Q: What does HSE06 give for a Ti_{In}-N_{O} pair in c-diindium trioxide (charge +1, spin 1/2, on the In site with 6 O at a mean 2.19 Å, about C1 symmetry, nucleus: In with 5 O at 2.18 to 2.21 Å and 1 N at 2.28 Å, 2.28 Å from the atom with the most spin) (remark: this charge is never the stable one; the isotropic part lacks core polarization)?
A: The ¹¹⁵In hyperfine A-tensor eigenvalue with the smallest absolute value is -118 MHz, the intermediate-magnitude principal value of the ¹¹⁵In hyperfine tensor is -122 MHz and the largest-magnitude principal component of the indium-115 hyperfine interaction is -125 MHz.

Q: What does HSE06 give for a H_{i}-O_{P} pair in cubic indium monophosphide (F-43m, #216) (charge +1, spin 1/2, about C3v symmetry, nucleus: In with 4 P at 2.55 to 2.56 Å, 6.19 Å from the atom with the most spin, mean of 3 alike) (remark: this charge is never the stable one; the isotropic part lacks core polarization)?
A: The ¹¹⁵In hyperfine A-tensor eigenvalue with the smallest absolute value is 85.7 MHz, the intermediate-magnitude principal value of the ¹¹⁵In hyperfine tensor is 87.4 MHz and the largest-magnitude principal component of the indium-115 hyperfine interaction is 106 MHz.